{"formula": "attack by HF(aq) on the SiON model cluster Si(OSiH3)2(NH2)-NHSiH3 with rupture of the Si–N bond", "case": "3 further explicit waters, etchant at 1 mol/L, associative path", "xc": "ωB97M-V/C-PCM//B3LYP-D4", "remark": "this method missed its lab check", "Gibbs energy of the third intermediate relative to the separated reactants (adduct, 25 °C) [kJ/mol]": -39.7, "Gibbs energy of the fourth transition state relative to the separated reactants (Si-N breaks, 25 °C) [kJ/mol]": -21.1, "Gibbs energy of the product complex relative to the separated reactants (25 °C) [kJ/mol]": -63.1}
{"formula": "single adatom of Cu on Mo(110) with one quarter of its top-layer sites taken by Zr", "xc": "RPBE", "remark": "the same calculation in r2SCAN+rVV10 missed its lab check on metal adatoms; the added element's arrangement is assumed", "adsorption energy from the free atom (negative if bound) [eV]": -3.095}
{"formula": "bare ruthenium(0001)", "case": "reaction Hf(NEtMe)4 → Hf(NEtMe)3* + NEtMe* (Hf(NEtMe)4 = tetrakis(ethylmethylamido)hafnium) at a full inhibitor layer of pyridine (bound by pyridine → pyridine*; 2.5 per nm²), 1.57 nm² cell", "xc": "r2SCAN+rVV10", "remark": "an unconfirmed saddle; the inhibitors move aside, over an unknown barrier", "reacting Hf-N distance at the transition state [Å]": 3.08, "reacting N-Ru distance at the transition state [Å]": 2.12}
{"formula": "amorphous Si3N4 film surface with NH2 and NH site densities of 4.3 and 4.3 nm⁻², respectively", "case": "reaction [C2H2N3]* + MoCl5 → Cl* + [C2H2N3]MoCl4 at a full inhibitor layer of 1,2,4-triazole (bound by triazole + NH2* → C2H2N3* + NH3; 3.4 per nm²), less one molecule per cell,, 1.16 nm² cell", "xc": "r2SCAN+rVV10", "remark": "one patch of a glass that a learned potential made; the slab has a lower form", "Bader charge of the reacting Si atom at the transition state [e]": 3.09, "Bader charge of the reacting N atom at the transition state [e]": -0.80, "Bader charge of the reacting Mo atom at the transition state [e]": 2.13, "Bader charge of the reacting Cl atom at the transition state [e]": -0.68}
{"formula": "single Ta atom on free-standing 1H-MoS2 monolayer with a double O_S substitution at one S column", "xc": "RPBE on r2SCAN+rVV10 geometries", "remark": "the same calculation in r2SCAN+rVV10 missed its lab check", "energy relative to the free atom (at the transition state for passing through) [eV]": -1.50, "energy relative to an adatom on the pristine sheet (at the transition state for passing through) [eV]": 0.81}
{"formula": "gas-phase dipolar dissociation e⁻ + Sb(SiH3)3 → Sb(SiH3)2⁻ + SiH3⁺ + e⁻", "xc": "CCSD(T)//ωB97X-D3(BJ)", "remark": "not checked against measurements", "thermochemical threshold energy at 0 K [eV]": 8.50}
{"formula": "hydrogenated amorphous SiC with 42 atomic percent hydrogen (simulated as Si40C44H60)", "case": "reaction Si-Si + H2 → Si-H + H-Si of one molecule with one Si-Si bond, at one 2.29 Å bond picked for a low transition state, with the attacked Si bonded to 2 C and 2 Si, and the leaving Si to 1 H, 2 C and 1 Si at angles of 94°, 107° and 116° to the bond", "xc": "transition-state theory on r2SCAN+rVV10", "remark": "not checked against measurements; the glass is a bond-switching model; other bonds change too; may be several orders of magnitude too high; no tunnelling or back reaction", "log10 of the rate constant in s⁻¹ (once the molecule is beside the bond, 25 °C)": -11.4, "log10 of the rate per bond in s⁻¹ (in equilibrium with the gas at 1 bar, 25 °C)": -19.9}
{"formula": "Nb2O5 with an amorphous structure", "case": "one He atom, at one cell's lowest site, centred 3.05 Å from the nearest atom of the undisturbed glass, closest contact He to O 3.06 Å", "xc": "PBE0-D3(BJ) on r2SCAN+rVV10 geometries", "remark": "not checked against measurements; a learned potential made the glass", "solution energy (from the free gas, negative if bound) [eV]": -0.06}
{"formula": "HBr on the silanol-free α-quartz SiO2(0001) surface terminated by Si–O–Si bridges", "case": "coverage 0.70 per nm², intact", "xc": "HSE06-D3//r2SCAN+rVV10", "remark": "not checked against measurements", "adsorption energy (negative if bound) [eV]": -0.26}
{"formula": "the aqueous equilibrium [Co(NH3)4(H2O)2]²⁺ + NH3 ⇌ [Co(NH3)5(H2O)]²⁺ + H2O", "xc": "r2SCAN-D4/SMD//B3LYP-D4 with no outer waters", "remark": "the same calculation in ωB97M-V/SMD missed its lab check; the method's mean absolute error on like measurements is 8.8 log units", "log10 of the binding constant at 25 °C": 3.0}
{"formula": "three-step thermal ALD of NiSi with NiCl2, Si2Cl6 and H2 pulses, in that order, on NiSi(111) with mixed Ni–Si termination", "case": "doses: 10 Pa for 2 s then 100 Pa for 10 s then 100 Pa for 10 s, with 5 s purges", "xc": "a mean-field microkinetic model on rev-vdW-DF2 (worse than guessing on published processes)", "remark": "this model missed its lab check; growth from the precursor alone may be false; unlimited, CVD-like growth from an endless supply of gas, off the film's composition, with solid NiCl2 favoured", "net Ni growth per cycle (300 °C) [atoms/nm²]": 8.3, "net Si growth per cycle (300 °C) [atoms/nm²]": 0.42}
{"formula": "an O vacancy near the interface of HfO2/SiO2 on Si(001)", "case": "2.6 Å into the amorphous SiO2 from interface 1, the upper (001) face of Si against SiO2, total charge 0, reaction: among the atoms of Si-Si + HF, a step that breaks F-H and forms Hf-O, O-Hf, Si-H and Si-F", "xc": "HSE06 + transition-state theory with a kT/h prefactor", "remark": "one path at one site in one model; a more direct path may be much lower; the reactants have a lower arrangement; not checked against measurements", "log10 of the zero-point-corrected forward rate per second (at 125 °C)": 4.8, "log10 of the zero-point-corrected forward rate per second (at 400 °C)": 8.4}
{"formula": "amorphous InGaZnO4", "case": "In atom (with a share of the trapped electrons; neighbours O at 2.10, 2.18 and 2.20 Å; nearest metal Zn at 2.66 Å; 2.08 Å from the defect) at an O vacancy (charge 0; the missing O was bonded to 2 Ga and 1 Zn; nearest metals In at 2.1 Å, Zn at 2.1 Å, Ga at 2.2 Å, Ga at 2.9 Å and In at 3.2 Å)", "xc": "r2SCAN ΔSCF", "remark": "not checked against measurements; a learned potential made the glass", "core-level In 3d binding-energy shift (relative to its element's mean in the defect-free film) [eV]": -0.70}
{"formula": "Si(111), with one H on each top Si atom", "case": "etch step (*Si)SiH3 + H2O(g) → *SiH + SiH3(OH)(g) (H2O breaking the last Si-Si back bond), 1.15 nm² cell", "xc": "rev-vdW-DF2//r2SCAN+rVV10", "remark": "r2SCAN+rVV10 missed its lab check on barriers", "activation barrier (from the adsorbed state) [eV]": 1.36, "transition-state energy (relative to the separated reactants) [eV]": 1.24, "reverse barrier (from the adsorbed products) [eV]": 1.84, "overall barrier (largest rise from any state to a later one, desorption included) [eV]": 1.36}
{"formula": "amorphous SiBCN with 8% H (modelled as Si28B24N54C8H10)", "case": "reaction Si-N + NH3 → Si-NH2 + H-N of one molecule with one Si-N bond, at one 1.74 Å bond picked as typical, with the attacked Si bonded to 4 N, and the leaving N to 1 B and 2 Si at angles of 116° and 121° to the bond, at the transition state", "xc": "r2SCAN+rVV10", "remark": "the glass is a bond-switching model; other bonds change too; the attacked bond doesn't fully break", "Bader charge of the attacked Si [e]": 3.11, "Bader charge of the leaving N [e]": -2.13, "Bader charge of the molecule's N [e]": -1.49, "Bader charge of the transferred H [e]": 0.49}
{"formula": "tetragonal (P42/nmc) ZrO2", "case": "clamped to the polar phase's (111) plane at -3% biaxial strain, in its own lowest orientation", "xc": "r2SCAN+rVV10", "remark": "this method missed its lab check; the tetragonal cell is distorted, and is tetragonal only on average", "mean static permittivity (at fixed strain)": 22.4, "static permittivity normal to the film (at fixed strain, with its fourfold axis at about 55° to the film's normal)": 15.2, "lowest principal static permittivity (at fixed strain)": 14.4, "middle principal static permittivity (at fixed strain)": 18.5, "highest principal static permittivity (at fixed strain)": 34.3}
{"formula": "gas-phase dissociative electron attachment e⁻ + MgH(OiPr) → MgH + OiPr⁻", "xc": "PBE0-D3(BJ)//ωB97X-D3(BJ)", "remark": "not checked against measurements", "thermochemical threshold energy at 0 K [eV]": 2.30}
{"formula": "zinc-blende GaAs", "sg": "F-43m", "case": "Si on As's site, charge -1, no free-carrier scattering, 1e20 defects/cm³", "xc": "PBEsol (partly with r2SCAN force constants) + T-matrix and Boltzmann transport", "remark": "the same calculation in r2SCAN missed its lab check on dopants that give free carriers; the defect's scattering is probably a little low", "mean phonon-defect scattering rate from the force-constant change alone (0.5 THz) [ns⁻¹]": 0.0016, "mean phonon-defect scattering rate from the force-constant change alone (1 THz) [ns⁻¹]": 0.041, "mean phonon-defect scattering rate from the force-constant change alone (1.5 THz) [ns⁻¹]": 0.78, "mean phonon-defect scattering rate from the force-constant change alone (2 THz) [ns⁻¹]": 9.3, "mean phonon-defect scattering rate from the force-constant change alone (3 THz) [ns⁻¹]": 8.0, "mean phonon-defect scattering rate from the force-constant change alone (4 THz) [ns⁻¹]": 0.44}
{"formula": "TiO2 in the anatase structure", "case": "(112) film at +1% biaxial strain, space group C2/c", "xc": "HSE06 on r2SCAN+rVV10 geometries", "remark": "not checked against measurements", "computed band gap [eV]": 3.7}
{"formula": "layered hexagonal (held flat) GaN with Be on 8.33% of the cation sites and O on 8.33% of the anion sites", "case": "stress-free, one quasi-random Ga44Be4N44O4 cell", "xc": "HSE06 on r2SCAN+rVV10 geometries", "remark": "not checked against measurements", "energy relative to the wurtzite phase [meV per formula unit]": 436.9}
{"formula": "Pd_i (intralayer) in free-standing monolayer 2H-MoS2", "xc": "r2SCAN+rVV10", "remark": "a further charge may be stable", "most stable charge with Fermi level in mid gap [e]": 0.00}
{"formula": "gaseous FeF2(CO)3", "case": "name: tricarbonyldifluoroiron", "xc": "ωB97M-V without VV10//ωB97X-D3(BJ)", "remark": "not checked against measurements", "mean static electronic polarizability [Å³]": 9.94}
{"formula": "gaseous SiMe3(nBu)⁺", "case": "doublet, cation of: butyltrimethylsilane", "xc": "ωB97X-D3(BJ)", "zero-point energy [eV]": 6.330}
{"formula": "Ge–N bond breaking by HF(aq) aided by H3O⁺(aq) at an oxidized germanium nitride surface (cluster model: Ge(OH)3-NH2)", "case": "3 further explicit waters, etchant at 1 mol/L, its parts already together, associative path", "xc": "PBE0-D3(BJ)/SMD//B3LYP-D4", "remark": "this method missed its lab check", "Gibbs energy of the reactant complex relative to the separated reactants (25 °C) [kJ/mol]": -19.2, "Gibbs energy of the intermediate relative to the separated reactants (adduct, 25 °C) [kJ/mol]": -56.0, "Gibbs energy of the second transition state relative to the separated reactants (Ge-N breaks, 25 °C) [kJ/mol]": -0.8, "Gibbs energy of the product complex relative to the separated reactants (25 °C) [kJ/mol]": -69.3}